Calculated properties

Formula & Case & Method & Remark & Result \\
\hline
amorphous In-Ga-Zn oxide (In:Ga:Zn = 5:1:3) & In atom (bonded to 6 O at 2.16 to 2.37 Å), defect-free, quenched sample 1 & r²SCAN with semicore states & such values missed their lab check, which had only other elements; a learned potential made the glass & nuclear quadrupole interaction constant C_Q(¹¹⁵In) -165 MHz \\
HBr on the GaN(0001) surface with 3/4 ML NH₂ and 1/4 ML NH₃ on the top Ga atoms & coverage 0.95 per nm², reacted: split into Br (unbound) and H (on N), 1 Br-H bond opened & rev-vdW-DF2//r²SCAN+rVV10 & not checked against measurements; the slab has an unscreened polarization field & reactive adsorption energy from the gas (negative if exothermic) -1.20 eV \\
bare Cu(111) surface & methanethiol adsorbed, 0.88 nm² cell & r²SCAN+rVV10 & - & molecular adsorption energy, E(surface + molecule) − E(surface) − E(molecule) -0.86 eV \\
amorphous Si₃N₄ surface with 4.3 NH₂ nm⁻² and 4.3 NH nm⁻² & (benzene)(1,3-cyclohexadiene)ruthenium adsorbed, 1.16 nm² cell & transition-state theory on rev-vdW-DF2//r²SCAN+rVV10 & not checked against measurements; one patch of a glass that a learned potential made; the slab has a lower form & activation energy of non-dissociative desorption at 250 °C (Arrhenius) 0.68 eV; base-10 logarithm of the rate constant for desorption of the intact molecule in s⁻¹ at 150 °C 9.8; base-10 logarithm of the rate constant for desorption of the intact molecule in s⁻¹ at 250 °C 11.4; base-10 logarithm of the rate constant for desorption of the intact molecule in s⁻¹ at 350 °C 12.5; base-10 logarithm of the rate constant for desorption of the intact molecule in s⁻¹ at 450 °C 13.2 \\